| compound | symmetry | functional | remark | highest zone-center phonon [cm⁻¹] |
|---|---|---|---|---|
| tetragonal Ir3Zn | P4/mmm, #123 | DFT-HSE06 | without LO-TO splitting | 212 |